Calculated properties

Q: What does rev-vdW-DF2 give for the band of the bend of OH bonded to Hf and O (mixed with the torsion of OH bonded to Si; bend of OH bonded to Hf and Si; the lower in wavenumber of 2 such; 2 modes per cell) at the reacting site after the step O-HfCl3* + H2O2 → O-HfCl2(OOH)* + HCl (earlier: HfCl4 binds at O-H and loses Cl as HCl) on (101)-oriented alpha-cristobalite SiO2 with 4.9 Q3 Si-OH surface sites per nm² (cell area 1.6 nm²) (remark: such values missed their lab check in r2SCAN+rVV10; the product may have lower forms; less sure, as it couples to atoms that were held)?
A: The intensity-weighted average harmonic wavenumber is 616 cm-1.